Al2O3 (R-3c, #167) (corundum phase, (11-20) biaxial tension, equal in-plane strains, relaxed along the plane normal) was studied in DFT-r2SCAN, where its ρv² of the softest acoustic branch as q → 0 (ε_biaxial = 6%) equals 58.2 GPa and its ρv² of the softest acoustic branch as q → 0 (ε_biaxial = 8%) equals 16.2 GPa.